DFT results

Task: estimate the r²SCAN result for Hg$_{2}$Ta$_{3}$Sc$_{2}$C$_{4}$ (P6$_{3}$/mmc).
Answer: density 11.57 g/cm^3, formation energy with respect to competing phases 37 meV atom⁻¹, cohesive energy 6.41 eV/atom and N(E$_{F}$) 0.41 per eV per atom

Q: What does r2SCAN+rVV10 give for BiLa$_{7}$O$_{12}$ (P3m1)?
A: The density is 7.06 g/cm^3, the formation energy with respect to competing phases is 11 meV atom⁻¹ and the cohesive energy is 6.76 eV/atom.

Q: What does r²SCAN give for cristobalite-type boron arsenate (I$\bar{4}$)?
A: The density is 3.63 g/cm^3, the formation energy with respect to competing phases is -60 meV atom⁻¹ and the cohesive energy is 5.23 eV/atom.
Experiment gives BAsO4 (I-4) a density of 3.64 g/cm³.

Task: estimate the r2SCAN+U result for Mg3RuW4O16 (P2/c).
Answer: density 7.37 g/cm^3 and formation energy with respect to competing phases 38 meV atom⁻¹

Task: estimate the r2SCAN+U result for Pb$_{2}$BaF$_{6}$ (I4/mmm).
Answer: density 6.79 g/cm^3 and formation energy with respect to competing phases 6 meV atom⁻¹

Task: estimate the r²SCAN result for WKO$_{3}$F (P321).
Answer: density 5.18 g/cm^3 and cohesive energy 5.59 eV/atom

Q: What does r2SCAN+rVV10 give for PbPdO$_{2}$ (lead palladium oxide) (Imma)?
A: The density is 9.61 g/cm^3, the formation energy with respect to competing phases is -21 meV atom⁻¹ and the cohesive energy is 4.28 eV/atom.

Q: What does r2SCAN+rVV10 give for MgCa$_{2}$TeSe$_{2}$ (Immm)?
A: The density is 4.18 g/cm^3, the formation energy with respect to competing phases is 62 meV atom⁻¹ and the cohesive energy is 4.21 eV/atom.

Q: What does r2SCAN+rVV10 give for sulvanite-type copper tantalum selenide?
A: The density is 6.45 g/cm^3 and the cohesive energy is 4.51 eV/atom.

Q: What does r2SCAN+D4 give for Sb$_{2}$Te$_{3}$ (diantimony tritelluride) (P2$_{1}$/m)?
A: The density is 6.08 g/cm^3 and the formation energy with respect to competing phases is -34 meV atom⁻¹.
When Sb2Te3 (R-3m) is measured, the density is 6.57 g/cm³.

Q: What does GGA-PBEsol give for MnIrTe4 (P-3m1)?
A: The density is 8.68 g/cm^3, the formation energy with respect to competing phases is 40 meV atom⁻¹ and the N(E$_{F}$) is 0.59 per eV per atom.

Q: What does r²SCAN give for Na7Ir8O24 (R3)?
A: The density is 6.88 g/cm^3, the formation energy with respect to competing phases is 18 meV atom⁻¹ and the cohesive energy is 4.53 eV/atom.

Task: estimate the r²SCAN result for RuAc$_{5}$S$_{4}$ (I4/m).
Answer: density 7.79 g/cm^3, formation energy with respect to competing phases 25 meV atom⁻¹, cohesive energy 5.42 eV/atom and N(E$_{F}$) 0.98 per eV per atom

Q: What does r²SCAN give for GaCoO$_{3}$ (C2/m)?
A: The density is 6.04 g/cm^3, the formation energy with respect to competing phases is 58 meV atom⁻¹ and the cohesive energy is 4.87 eV/atom.

Task: estimate the r2SCAN+rVV10 result for LiNaCsSb (P$\bar{3}$m1).
Answer: density 3.52 g/cm^3, formation energy with respect to competing phases 43 meV atom⁻¹ and cohesive energy 2.17 eV/atom

Task: estimate the r²SCAN result for RuSrO$_{4}$ (I4$_{1}$/a).
Answer: density 4.80 g/cm^3, formation energy with respect to competing phases -2 meV atom⁻¹ and cohesive energy 5.05 eV/atom

Q: What does r2SCAN+U give for NiAl2GeO6 (Pna21)?
A: The density is 4.94 g/cm^3 and the formation energy with respect to competing phases is 53 meV atom⁻¹.

Q: What does r²SCAN give for MgCa$_{2}$Si$_{2}$ (P4/mbm)?
A: The density is 2.27 g/cm^3, the formation energy with respect to competing phases is 87 meV atom⁻¹, the cohesive energy is 3.50 eV/atom and the N(E$_{F}$) is 0.46 per eV per atom.

Q: What does r²SCAN give for BeOsSi (I4mm)?
A: The density is 11.14 g/cm^3, the formation energy with respect to competing phases is 7 meV atom⁻¹ and the cohesive energy is 6.04 eV/atom.

Task: estimate the r2SCAN+rVV10 result for Ca2HgPb2SnAs2Se2 (R-3m).
Answer: density 6.63 g/cm^3 and cohesive energy 3.48 eV/atom

Task: estimate the r²SCAN result for ThRh3 (Pm-3m).
Answer: density 13.00 g/cm^3, formation energy with respect to competing phases -46 meV atom⁻¹, cohesive energy 6.30 eV/atom and N(E$_{F}$) 0.77 per eV per atom

Q: What does r2SCAN+rVV10 give for Cd$_{7}$Ag$_{2}$S$_{8}$ (I$\bar{4}$m2)?
A: The density is 5.00 g/cm^3, the formation energy with respect to competing phases is 55 meV atom⁻¹ and the cohesive energy is 2.98 eV/atom.

Q: What does r2SCAN+rVV10 give for KTlGa2S4 (C2/c)?
A: The density is 4.33 g/cm^3, the formation energy with respect to competing phases is -3 meV atom⁻¹ and the cohesive energy is 3.72 eV/atom.

Task: estimate the r2SCAN+rVV10 result for OsTeS (P213).
Answer: density 10.54 g/cm^3, formation energy with respect to competing phases 84 meV atom⁻¹ and cohesive energy 4.93 eV/atom

Q: What does r²SCAN give for Cd$_{4}$Mg$_{13}$Tl$_{2}$Te$_{18}$ (Pmm2)?
A: The density is 4.53 g/cm^3 and the cohesive energy is 2.79 eV/atom.

Task: estimate the r²SCAN result for Gd$_{4}$La$_{2}$O$_{9}$ (C2/m).
Answer: density 7.79 g/cm^3, formation energy with respect to competing phases 29 meV atom⁻¹ and cohesive energy 6.98 eV/atom

Task: estimate the r²SCAN result for Ga$_{4}$ZrLu (Imm2).
Answer: density 8.33 g/cm^3, cohesive energy 4.19 eV/atom and N(E$_{F}$) 0.355 per eV per atom

Q: What does r2SCAN+rVV10 give for TiTe (titanium(II) telluride) (P6$_{3}$/mmc)?
A: The density is 6.42 g/cm^3, the formation energy with respect to competing phases is 51 meV atom⁻¹, the cohesive energy is 4.49 eV/atom and the N(E$_{F}$) is 0.41 per eV per atom.

Task: estimate the HSE result for Sc$_{7}$HfV$_{7}$O$_{32}$C (Fmm2).
Answer: density 4.18 g/cm^3 and formation energy with respect to competing phases 28 meV atom⁻¹

Q: What does r²SCAN give for Na$_{2}$SiO$_{3}$ (disodium metasilicate) (Pnma)?
A: The density is 2.65 g/cm^3, the formation energy with respect to competing phases is -46 meV atom⁻¹ and the cohesive energy is 5.11 eV/atom.
When Na2SiO3 (Cmc21) is measured, the density is 2.61 g/cm³ (298 K).

Task: estimate the r²SCAN result for Sc$_{3}$C$_{2}$Br (P$\bar{3}$m1).
Answer: density 4.18 g/cm^3, formation energy with respect to competing phases -57 meV atom⁻¹ and cohesive energy 5.83 eV/atom

Q: What does r2SCAN+U give for MoCu$_{2}$O$_{6}$ (P4$_{2}$/mnm)?
A: The density is 5.80 g/cm^3 and the formation energy with respect to competing phases is 116 meV atom⁻¹.